[r²SCAN+rVV10] TaV3Te8 [P-6m2, No. 187]: electrons per atom (filled shells, Ta 5d) = 4.1, band centre from the Fermi level (filled shells, Ta 5d) = -2.45 eV, electrons per atom (filled shells, V 3d) = 3.9, band centre from the Fermi level (filled shells, V 3d) = -1.76 eV, electrons per atom (filled shells, Te 5s) = 1.8, band centre from the Fermi level (filled shells, Te 5s) = -11.23 eV
[r²SCAN] Cu2ZnAl [P4/mmm]: electrons per atom (filled shells, Cu 3d) = 9.8, band centre from the Fermi level (filled shells, Cu 3d) = -4.00 eV, electrons per atom (filled shells, Zn 3d) = 10, band centre from the Fermi level (filled shells, Zn 3d) = -8.06 eV, electrons per atom (filled shells, Al 3p) = 3.0, band centre from the Fermi level (filled shells, Al 3p) = -4.37 eV
[r²SCAN] LuOs3B2 [P6/mmm, No. 191]: electrons per atom (filled shells, B 2p) = 2.5, band centre from the Fermi level (filled shells, B 2p) = -4.74 eV
[r²SCAN+U] AgCoTeO6 [Cc, No. 9]: electrons per atom (filled shells, Te 5p) = 1.2, band centre from the valence band top (filled shells, Te 5p) = -5.83 eV, electrons per atom (filled shells, O 2p) = 4.9, band centre from the valence band top (filled shells, O 2p) = -3.24 eV
[r²SCAN] Rb2KEuF6 [P21/c]: electrons per atom (filled shells, Eu 4f) = 6.1, band centre from the valence band top (filled shells, Eu 4f) = -0.60 eV, electrons per atom (filled shells, F 2p) = 5.7, band centre from the valence band top (filled shells, F 2p) = -2.52 eV
[r²SCAN+rVV10] C13H12O2S2 [P2_1, No. 4]: electrons per atom (filled shells, C 2p) = 2.8, band centre from the valence band top (filled shells, C 2p) = -4.87 eV, electrons per atom (filled shells, H 1s) = 0.7, band centre from the valence band top (filled shells, H 1s) = -5.41 eV, electrons per atom (filled shells, O 2p) = 4.6, band centre from the valence band top (filled shells, O 2p) = -3.31 eV
[r²SCAN] Na2HfSi2O7 [P-1, No. 2]: electrons per atom (filled shells, Hf 5d) = 1.7, band centre from the valence band top (filled shells, Hf 5d) = -3.26 eV, electrons per atom (filled shells, Si 3p) = 0.9, band centre from the valence band top (filled shells, Si 3p) = -3.97 eV, electrons per atom (filled shells, O 2p) = 5.1, band centre from the valence band top (filled shells, O 2p) = -2.33 eV
[r²SCAN] MgZn2O3 [Cc, No. 9]: electrons per atom (filled shells, Zn 3d) = 9.9, band centre from the valence band top (filled shells, Zn 3d) = -4.33 eV, electrons per atom (filled shells, O 2p) = 5.4, band centre from the valence band top (filled shells, O 2p) = -2.52 eV
[r²SCAN+rVV10] RbKSiTe2Se [C2/m, No. 12]: electrons per atom (filled shells, Rb 4p) = 6.0, band centre from the valence band top (filled shells, Rb 4p) = -10.97 eV, electrons per atom (filled shells, K 3p) = 6.0, band centre from the valence band top (filled shells, K 3p) = -13.73 eV, electrons per atom (filled shells, Si 3p) = 2.4, electrons per atom (filled shells, Te 5s) = 1.8
[r²SCAN+rVV10] Rb2MgUTe4 [P2/m]: electrons per atom (filled shells, Rb 4p) = 6.0, band centre from the Fermi level (filled shells, Rb 4p) = -11.95 eV, electrons per atom (filled shells, U 6d) = 2.4, electrons per atom (filled shells, U 5f) = 2.9, band centre from the Fermi level (filled shells, U 5f) = -1.15 eV, electrons per atom (filled shells, Te 5s) = 1.8
[r²SCAN] Pd9CuIn2 [P4/mmm]: electrons per atom (filled shells, In 5p) = 1.9, band centre from the Fermi level (filled shells, In 5p) = -3.71 eV
[r²SCAN] ZrTi2PtN [P4/mmm]: electrons per atom (filled shells, Zr 4d) = 2.9, band centre from the Fermi level (filled shells, Zr 4d) = -2.80 eV, electrons per atom (filled shells, Ti 3d) = 2.7, band centre from the Fermi level (filled shells, Ti 3d) = -2.13 eV, electrons per atom (filled shells, Pt 5d) = 8.9, band centre from the Fermi level (filled shells, Pt 5d) = -3.62 eV